Calculated properties

At the r²SCAN molecular dynamics level, the recoil ejection of Al from the surface of bare α-Al2O3(0001) (kick 25° from the outward normal at a random open azimuth to the Al atom, which has 3 Al-O bonds to the surface and is outermost, 1.37 nm² cell at 0 K, one trajectory after a recoil of 18.42 eV) shows an Al kinetic energy perpendicular to the surface at 5.58 fs of 14.01 eV, an Al kinetic energy perpendicular to the surface at 10.81 fs of 11.11 eV, an Al kinetic energy perpendicular to the surface at 16.75 fs of 8.08 eV, an Al kinetic energy perpendicular to the surface at 23.59 fs of 5.98 eV, an Al kinetic energy perpendicular to the surface at 31.2 fs of 4.59 eV and an Al kinetic energy perpendicular to the surface at 41.18 fs of 3.27 eV.